DFT-PBEsol run on MoNbS4, isolated sheet, on the lattice of MoVS4 finished: workfunction = 5.97 eV